With DFT (r2SCAN), we obtain for full-Heusler Co2FeSi (+3% [111] uniaxial strain) a computed band gap of 0.0 eV. With hybrid DFT (HSE06), we obtain for ZrNi4Sb [F-43m, no. 216] a computed band gap of 0.0 eV. Calculations on Ti3Al7 [C2/m, no. 12] with DFT (r2SCAN) yield a computed band gap of 0.0 eV. Calculations on FeNiHf2O6 [R3, no. 146] with DFT (r2SCAN) (remark: doubtful: the run may have ended in a false, metastable or unconverged electronic or spin state) yield a computed band gap of 0.0 eV. With LC-ωPBE, we obtain for CuSO4 [C2/c, no. 15] (remark: doubtful) a computed band gap of 8.9 eV. Calculations on Ta2Mo2CN3 [P3m1, no. 156] (-1% [0001] uniaxial strain) with DFT (r2SCAN) yield a computed band gap of 0.0 eV. Calculations on Pt2NiPdSe8 [P-1, no. 2] (in the unit cell of Pt2NiPdS8) with hybrid DFT (HSE06) yield a computed band gap of 0.0 eV. Calculations on K2NiH4 [I4/mmm] with SCAN+rVV10 yield a computed band gap of 1.6 eV. With r2SCAN+rVV10, we obtain for MgLa3N [Pmmm, no. 47] a computed band gap of 0.0 eV. With hybrid DFT (HSE06), we obtain for ScMo5 [C2/m] a computed band gap of 0.0 eV. With HSEsol, we obtain for NbSn2Se2S4 [C2/m, no. 12] (biaxial ε_∥ = -1.5%, (001) plane) a computed band gap of 0.0 eV. Calculations on PtS [P4_2/m, no. 84] (shear strain of +1.5% between the [100] and [001] directions) with sX-LDA yield a computed band gap of 1.1 eV. As measured, unstrained PtS (P42/mmc) has an optical gap of 0.8 eV (300 K, direct). Calculations on AuIn2 [Fm-3m] (+1.8% shear strain between [001] and [110]) with HISS yield a computed band gap of 0.0 eV. As measured, unstrained AuIn2 (Fm-3m) has a band gap of 0 eV (a metal, no gap). With hybrid DFT (HSE06), we obtain for RuCu4Au4 [I4/mmm, no. 139] a computed band gap of 0.0 eV. Calculations on C4H5N3O2 [P1, no. 1] with sX-LDA yield a computed band gap of 2.9 eV. With hybrid DFT (HSE06), we obtain for Sc4AsTe4 [C2/m, no. 12] a computed band gap of 0.0 eV.